First-principles data

interstitial Mo in PSG, P/Si = 0.125, E_F at midgap by PBEsol on r2SCAN geometries (remark: not checked against measurements; the glass is a bond-switching model; no lower charge was tried) => most stable charge state 0.00 e
SiC (P63mc), Sn_Si at the Si core of the basal-plane 30° Shockley partial dislocation, 4H polytype, Burgers vector 1/3⟨1-100⟩, line along ⟨11-20⟩, glide plane (0001), core structure: glide set, with its core atoms paired along the line, one defect per 12.3 Å of line by HSE06 on r2SCAN geometries (remark: not checked against measurements) => most stable charge state (at the core, Fermi level at mid-gap) 0.00 e, most stable charge state (in the bulk, Fermi level at mid-gap) 0.00 e
an extra Al atom in silicon-rich hydrogenated amorphous silicon nitride (SiN:H) with 13% H, Fermi level at mid-gap by r2SCAN (remark: not checked against measurements; the glass is a bond-switching model) => most stable charge state 1 e
extra Ca atom in organosilicate glass (SiCOH) with one methyl group to three Si, E_F at midgap by PBEsol on r2SCAN geometries (remark: not checked against measurements; the glass is a bond-switching model) => most stable charge state 2 e